First-principles data

HSE06 gives the point defect V_Sn⁰ in La4Ga3Sn [Pmm2] (32-atom simulation cell, with respect to the elemental phases) (remark: doubtful: it includes the strain energy of another functional's geometry) a formation enthalpy of 3.2 eV.

PET-OMat-S (machine-learned potential) gives SrCaAg [I4mm] a VRH shear modulus G of 11.41 GPa, a VRH Young's modulus of 29.15 GPa, a single-crystal elastic constant C11 of 39.83 GPa, a single-crystal elastic constant C12 of 12.96 GPa, a single-crystal elastic constant C13 of 14.43 GPa and a single-crystal elastic constant C33 of 33.81 GPa.

rVV10 predicts that a 2D sheet of Pd5SnSe2 [I4/mmm] (1-layer slab) has an electron work function of 5.0 eV.

PBEsol gives TiAuZn2 [F-43m] a single-crystal elastic constant C44 of 73.88 GPa and a ν_H of 0.399.

PET-OMAD-S (machine-learned potential) predicts that MgYGe (001) [I4/mmm] (15.1 Å thick layer) has a surface formation energy of 0.8 J m⁻².

r2SCAN gives the (001) surface of YVO3 [Pnma] (5.2 Å film) a mean distance to the closest neighbouring atom of 1.978 Å, a distance between the top and bottom atomic planes of the slab of 4.236 Å and a shortest interatomic distance d_min of 1.850 Å.

HSE06 gives the point defect Cl_Se (next to 2 Sc and 4 Y) in YScSe2 [P4/mmm] (substituted fraction x = 1/16) a substitutional energy of 1.4 eV.

HISS gives Sc3GeTe2 (001) [Fddd] (12.0 Å thick layer) a computed band gap of 0.0 eV.

HSE06 gives the point defect B_N in TaMoN [P4/nmm] (substituted fraction x = 1/8) (remark: doubtful) a substitutional energy of 1.6 eV.

r2SCAN gives the point defect Mn_Ir in Ir2NiGa [Fm-3m] (substituted fraction x = 1/16) a substitutional energy of -0.8 eV.

rVV10 predicts that the point defect Zr_Mo⁰ in ZrMoSeTe3 [P3m1] (24-atom host supercell) has a density of electronic states g(E) within roughly 0.4 eV on either side of the Fermi level of 0.647 states/eV per atom.

PET-OMat-S+D3(BJ) (machine-learned potential) gives ordered Hf0.5Zr0.5Cl4 [P2] a bulk modulus K of 11 GPa.

r2SCAN gives L10 PtHg (110) (4.2 Å thick layer) a surface formation energy of 0.9 J m⁻².

PBEsol+D3 gives Mg2CdHg5S8 [I-42m] a computed band gap of 0.5 eV.

TM gives Ba4Au5Ge3 [Cm] a density of electronic states g(E) within roughly 0.4 eV on either side of the Fermi level of 0.400 states/eV per atom.

HSE06 predicts that Bi2O2S [Pnnm] has a volume per atom of 18 Å^3/atom.

r2SCAN predicts that a neutral Al vacancy (next to 4 P) in Al4P3As [Pmm2] (32-atom cell, from the pure elements) has a formation enthalpy of 5.5 eV.

BEEF-vdW predicts that Ti4Mo (010) [P21/m] (8.7 Å thick layer) has a density of electronic states g(E) within roughly 0.2 eV on either side of the Fermi level of 1.501 states/eV per atom.

ωB97X gives ordered ZnS0.125Se0.875 [Cm] a computed widest gap in the density of states around E_F of 6.796 eV and a computed occupied-unoccupied gap of 6.796 eV.

MS-B86bl predicts that ordered Cd0.5Zn0.5S (100) [P-4m2] (17.7 Å thick layer) has an electron affinity (EA) of 3.9 eV.

HSE06@PBE predicts that AgF2H (11-20) [R-3m] (9.2 Å thick layer) has a computed minimum direct band gap of 3.844 eV.

HSE06 predicts that VAu3 (100) [P4/nmm] (4.7 Å thick layer) has an electron work function of 4.5 eV.

HSE03 predicts that Cd6TeSe5 [P1] (remark: doubtful) has a computed band gap of 0.6 eV.

HLE16 gives RaMg2S3 [Immm] a ⟨ε_∞⟩ of 4.019 and a long-wavelength index of refraction (isotropic average) of 2.005.